Calculated properties

HSEsol predicts that cubic Co2CuAl [Fm-3m] has a density of states N(E) averaged over approximately E_F ± 0.2 eV of 0.334 states/eV per atom, an electron spin polarization in an energy window around E_F of -29.52 % and a maximum spin magnetic moment on a single atom of 1.830 μ_B.